Simulation summary

Calculations on Al5P4As (space group Imm2) with GFN1-xTB (tight binding) yield a lowest zone-center optical phonon frequency (negative if imaginary) of 75.14 cm^-1.

Calculations on ScAgF₄ (space group R-3m, #166) with DFT (PBE) (remark: without LO-TO splitting) yield a highest phonon wavenumber at q = 0 (without LO–TO splitting) of 447 cm^-1.